First-principles data

We ran r2SCAN meta-GGA on Y replacing Si (YSi) in zinc-blende Ge0.5Si0.5 and found that its distance between Y and its nearest neighbor Ge in the +1 charge state is 2.69 Å, its Y displacement from the ideal lattice site, charge state +1 is 1.06 Å, its distance between Y and its nearest neighbor Ge in the 0 charge state is 2.70 Å, its Y displacement from the ideal lattice site, charge state 0 is 1.03 Å, its distance between Y and its nearest neighbor Ge in the -1 charge state is 2.73 Å and its Y displacement from the ideal lattice site, charge state -1 is 1.06 Å.